DFT results

AM05 predicts that Ga4AlP5 (space group I-4m2) has an orientationally averaged effective hole mass (harmonic average) of 0.239 m0. rev-vdW-DF2 predicts that Pb₃As₄ (space group P4̄3m) has a bulk modulus of 29 GPa. MACE-MPA-0 (machine-learned potential) gives NbW4Mo (space group C2/m) (+1.5% uniaxial strain along [010]) a strain energy per atom of 3.506 meV per atom and a longitudinal stress in uniaxial tension (+) or compression (−) of 4.574 GPa. DFT (LDA) predicts that AlGaO₂Cl₂ (space group Pmm2) has a bulk modulus of 57 GPa. DFT-PBEsol gives AgBTeSe (space group I212121) a ΔHf of 0.1 eV atom⁻¹. DFT-PBEsol gives LiCa₂AgCl₆ (space group R3) a me* of 0.48 m0. DFT-PBEsol predicts that CdAlPSe (space group R3m) has a static dielectric constant ε0 of 11. rSCAN predicts that Ba2As (space group Fm-3m) has an average DOS within approximately ±0.2 eV of the Fermi level of 0.640 states/eV per atom and a mean Fermi speed of 4.043 10⁵ m/s. HISS predicts that La₄Ga₂Al₄SnGe (space group Imm2) has an atomic volume of 25 Å3/atom. DFT-PBEsol predicts that NbIr5 (space group Cmmm) (remark: without LO-TO splitting) has a highest phonon wavenumber at q = 0 (without LO–TO splitting) of 235 1/cm. DFT-r2SCAN predicts that Pt2SnPdSe8 (space group P-1) (remark: doubtful: it includes the strain energy of another functional's geometry) has a ΔHf of -0.4 eV atom⁻¹. rSCAN gives SrAg2In (space group F-43m) an atomic volume of 24 Å3/atom. DFT-PBEsol gives rhombohedral BiAlO3 (space group R3c) a lowest q = 0 optical phonon frequency ν_opt (minus sign if imaginary) of 81.43 1/cm, an average lattice thermal conductivity at room temperature of 4.929 W m-1 K-1, a basal-plane (⊥ c) lattice thermal conductivity at room temperature of 4.853 W m-1 K-1, a c-axis component of the lattice thermal conductivity tensor at room temperature of 5.081 W m-1 K-1 and an average lattice thermal conductivity of the isotopically pure crystal at room temperature of 4.929 W m-1 K-1. vdW-DF3-opt2 gives GaB₂P₃ (space group P3m1) a lowest q = 0 optical phonon frequency ν_opt (minus sign if imaginary) of 104.7 1/cm. PET-OMAD-S (machine-learned potential) gives Sn₂S₃Te (space group C2/m) (remark: doubtful: it includes the strain energy of another functional's geometry) a ΔHf of -0.3 eV atom⁻¹. DFT-r2SCAN predicts that K2Ag2TiSe4 (space group C222) has a cell length a of 6.130 Å, a cell length b of 13.49 Å, a c lattice constant of 6.093 Å, a volumetric mass density of 4.334 g/cc and an average nearest-neighbour interatomic distance of 2.703 Å. r²SCAN+rVV10 gives BeAl₂Te₂Se₂ (space group P1) an atomic volume of 25 Å3/atom. BLYP predicts that Li3PS4 (space group P-43m) (remark: without LO-TO splitting) has a highest phonon wavenumber at q = 0 (without LO–TO splitting) of 482 1/cm. DFT-r2SCAN gives Ca₃GaO (space group Pm3̄m) an atomic volume of 22 Å3/atom. DFT-HSE06 gives GdIr₂Si₂ (space group I4/mmm) an atomic volume of 16 Å3/atom. DFT-HSE06 gives AgPS (space group Pnma) (-1.2% (001) biaxial strain) a calculated energy gap of 0.9 eV. DFT-PBEsol predicts that Pd9AgAu2 (space group P-3m1) has an average DOS within approximately ±0.4 eV of the Fermi level of 1.240 states/eV per atom, a maximum zone-centre phonon frequency ω_max of the modelled cell of 216.4 1/cm and an enthalpy of mixing ΔH_mix from the Pm3̄m end members Pd₃Ag and Pd₃Au of -2.946 meV per atom. DFT-PBEsol predicts that Ta₂Nb₄MoW₅ (space group Cm) has an atomic volume of 16 Å3/atom. DFT-PBEsol gives Hf₂ZrTiN₄ (space group Pmmm) an average DOS within approximately ±0.2 eV of the Fermi level of 0.352 states/eV per atom, a Voigt–Reuss–Hill shear modulus of 171.9 GPa, a VRH-averaged elastic modulus E of 428.0 GPa, a ν_VRH of 0.245, a polycrystalline P-wave velocity of 6.998 km s⁻¹ and a transverse acoustic velocity vT in polycrystalline form of 4.068 km s⁻¹.